Simulation summary

LAK on r²SCAN geometries gives an In atom (bonded to 6 O; 3.07 Å from the defect) at interstitial H (charge -1; as H on metal; nearest metals In at 1.9 Å, In at 2.0 Å, Zn at 2.9 Å, In at 3.1 Å and In at 3.1 Å) in a-InZnO (In:Zn = 2:1) (remark: such values missed their lab check, which had only other elements; a learned potential made the glass; usually not the lowest form at this charge) a ¹¹⁵In NQCC (C_Q) of -190 MHz.
r²SCAN gives an In atom (with a share of the trapped electrons; neighbours O at 2.16, 2.19, 2.26, 2.29 and 2.35 Å; nearest metal In at 2.75 Å; 2.08 Å from the defect) at an O vacancy (charge 0; the missing O was bonded to 4 In; nearest metals In at 1.8 Å, In at 2.1 Å, In at 2.3 Å, In at 2.7 Å and Ga at 3.7 Å) in amorphous In-Ga oxide (In:Ga = 2:1) (remark: such values missed their lab check, which had only other elements; a learned potential made the glass) a ¹¹⁵In NQCC (C_Q) of -233 MHz and an EFG tensor asymmetry of 0.36.